Simulation summary

Tb3SbO7 (space group Cmcm, no. 63) by r2SCAN => bulk modulus 174 GPa
LaGa2Al2 (space group P4/nmm, no. 129) by r2SCAN => resistivity times mean free path along worst axis 19.2 ×10⁻¹⁶ Ω m²